DFT results

DFT-LDA predicts that ScBi2S4Br [C2/m] has a calculated direct band gap of 1.933 eV. rev-vdW-DF2 gives MoWTaHf [Pm] (with the lattice vectors of TiTaWMo) a mean density of states in a window of roughly ±0.2 eV centred on E$_F$ of 0.928 states/eV per atom and a mean magnitude of the group velocity on the Fermi surface of 4.608 10⁵ m/s. rVV10 gives HfZrSe3Te [P3m1] (+2% biaxial strain in the (0001) plane) a mean density of states in a window of roughly ±0.2 eV centred on E$_F$ of 0.166 states/eV per atom, an E(ε) − E(0) of 6.838 meV per atom and an avg. in-plane stress (+ = tension) of 2.034 GPa. DFT-LDA gives In$_3$BSbAs$_3$ [Amm2] a Debye characteristic temperature from elastic data of 265.9 K.